At the r2SCAN level, NbTaN$_2$ (space group #69) shows a density of states N(E) averaged over approximately E$_F$ ± 0.4 eV of 0.624 states/eV per atom and a frequency of the highest optical mode at Γ in the computed cell of 677.2 cm-1.
According to PBEsol, Tl$_2$CaI$_4$ (space group #12) (uniaxial [010] strain of -3.6%) (remark: without LO-TO splitting) has a highest Γ-point phonon frequency of 188 cm-1.
At the r2SCAN level, Cu$_3$Ti (space group #221) (with the lattice vectors of TiPd$_3$) shows a theoretical energy gap of 0.00 eV.
According to optB88-vdW, Ga$_2$Li$_2$Se$_3$Te (space group #5) (-1% isotropic strain within the (010) plane) has a theoretical energy gap of 1.95 eV.